1. La3Y3PSb5 (P1): TM (remark: doubtful: it includes the strain energy of another functional's geometry) ΔH_mix relative to La6PSb5 (C2/m) and Y6PSb5 (C2/m) 12.26 meV per atom